Computed values

A neutral Rh-on-W antisite in WMoRh2Co4 (Amm2) (32-atom cell, from the pure elements) was studied in r²SCAN+rVV10 (remark: doubtful: it includes the strain energy of another functional's geometry), where its formation enthalpy equals 0.64 eV.
A neutral missing Co atom (v$_{Co}$) (next to 4 Ag, 6 Co and 2 Ni) in Co$_4$Ni$_3$Ag (No. 10) (32-atom cell, from the pure elements) was studied in MACE-MPA-0 (machine-learned potential), where its formation enthalpy equals 0.56 eV.
A neutral Al antisite on the La site (Al$_{La}$) in LaAl$_3$Ge$_2$ (No. 194) (48-atom cell, from the pure elements) was studied in HSE06 (remark: doubtful: it includes the strain energy of another functional's geometry), where its formation enthalpy equals 4.17 eV.
A neutral Ca vacancy in Ca2LaAl9 (C2/m) (36-atom cell, from the pure elements) was studied in HSE06 (remark: doubtful: it includes the strain energy of another functional's geometry), where its formation enthalpy equals 2.12 eV.
A neutral Te interstitial in TeSe5 (C2) (36-atom cell, Te-rich) was studied in vdW-DF-cx (remark: doubtful: it includes the strain energy of another functional's geometry), where its formation enthalpy equals 2.67 eV.
A neutral S interstitial in Cu2CdGeS2Te2 (Fmm2) (32-atom cell, from the pure elements) was studied in LDA (remark: doubtful: it includes the strain energy of another functional's geometry), where its formation enthalpy equals 0.60 eV.
A neutral missing Ca atom (v$_{Ca}$) (next to 10 Ag and 8 Zn) in Ca$_2$Ag$_5$Zn$_5$ (No. 47) (24-atom cell, from the pure elements) was studied in LDA (remark: doubtful: it includes the strain energy of another functional's geometry), where its formation enthalpy equals 3.11 eV.
A neutral missing Sc atom (v$_{Sc}$) (site 1 of 2) in ordered YSc$_{1.5}$Ga$_{0.5}$N$_3$ (No. 12) (36-atom cell, from the pure elements) was studied in MACE-MPA-0 (machine-learned potential), where its formation enthalpy equals 6.14 eV.
A neutral missing C atom (v$_{C}$) in Ti$_3$NbC$_2$N$_2$ (No. 65) (32-atom cell, from the pure elements) was studied in r2SCAN, where its formation enthalpy equals 0.81 eV.
A neutral As antisite on the Al site (As$_{Al}$) (site 2 of 2) in GaAl$_2$BAs$_4$ (No. 160) (32-atom cell, from the pure elements) was studied in MACE-MPA-0 (machine-learned potential), where its formation enthalpy equals 1.76 eV.
Within r2SCAN, a neutral missing Al atom (v$_{Al}$) (site 1 of 7) in Al$_7$P$_3$As$_4$ (No. 160) (56-atom cell, from the pure elements) (remark: doubtful) is found to have a formation enthalpy of 4.46 eV.
Within r²SCAN+rVV10, a neutral Sc antisite on the Zn site (Sc$_{Zn}$) (site 2 of 3) in Sc$_6$Zn$_5$Si (No. 65) (36-atom cell, from the pure elements) is found to have a formation enthalpy of 1.64 eV.
Within rVV10, a neutral missing S atom (v$_{S}$) (site 4 of 4) in ZrNb$_2$MoS$_8$ (No. 44) (24-atom cell, from the pure elements) is found to have a formation enthalpy of 2.26 eV.
Within HSE06, a neutral S antisite on the Te site (S$_{Te}$) (next to 2 Mo and 1 W) in a sheet of ordered W$_{0.5}$Mo$_{0.5}$STe (36-atom cell, from the pure elements) is found to have a formation enthalpy of -1.35 eV.
A neutral missing In atom (v$_{In}$) (4-fold site) in Sr$_3$In$_7$Ga$_4$ (No. 2) (28-atom cell, from the pure elements) was studied in MACE-MPA-0 (machine-learned potential), where its formation enthalpy equals 0.34 eV.
Within rev-vdW-DF2, a neutral S vacancy (next to 1 Sn and 2 Ti) in HfTiSnS6 (Cm) (27-atom cell, from the pure elements) (remark: doubtful: it includes the strain energy of another functional's geometry) is found to have a formation enthalpy of 1.61 eV.
A neutral Se vacancy (next to 3 Ga) in a sheet of InGa3Se3S (48-atom cell, from the pure elements) was studied in PBEsol, where its formation enthalpy equals 2.81 eV.
A neutral Se vacancy (next to 1 Ta and 2 W) in a sheet of TaWS2Se2 (36-atom cell, from the pure elements) was studied in PBEsol (remark: doubtful: the cell isn't fully relaxed), where its formation enthalpy equals 2.68 eV.
A neutral missing Te atom (v$_{Te}$) (site 4 of 7) in ordered Hf$_{0.25}$Zr$_{0.75}$Se$_{0.25}$Te$_{1.75}$ (No. 6) (24-atom cell, from the pure elements) was studied in r²SCAN+SOC (remark: doubtful: it includes the strain energy of another functional's geometry), where its formation enthalpy equals 3.10 eV.
The neutral Ga self-interstitial (Ga$_{i}$) in InGa$_2$As$_3$ (No. 1) (36-atom cell, from the pure elements) was studied in HSE06 (remark: doubtful: it includes the strain energy of another functional's geometry), where its formation enthalpy equals 3.39 eV.
A neutral Ge antisite on the Si site (Ge$_{Si}$) (site 1 of 5) in Ge$_7$Si$_5$ (No. 6) (24-atom cell, Ge-rich) was studied in MS0 (remark: doubtful: it includes the strain energy of another functional's geometry), where its formation enthalpy equals 0.00 eV.
Within r2SCAN, a neutral missing Ni atom (v$_{Ni}$) (next to 5 Co and 7 Ni) in Co$_7$Ni$_5$ (No. 25) (36-atom cell, Ni-rich) (remark: doubtful: it includes the strain energy of another functional's geometry) is found to have a formation enthalpy of 1.59 eV.
A neutral H interstitial defect (H$_{i}$) in SrNiSi$_2$ (No. 160) (32-atom cell, from the pure elements) was studied in HSE06 (remark: doubtful: it includes the strain energy of another functional's geometry), where its formation enthalpy equals -0.30 eV.
A neutral As interstitial in Ga8AsSb7 (Amm2) (32-atom cell, from the pure elements) was studied in PBEsol+D3(BJ) (remark: doubtful: it includes the strain energy of another functional's geometry), where its formation enthalpy equals 2.30 eV.